Calculated properties

Formula & Symmetry & Case & Method & Computed smallest direct gap [eV] \\
\hline
silver tantalate (AgTaO$_{3}$) & C2/m & under biaxial strain of -0.8% in the (010) plane & mBJ & 2.844 \\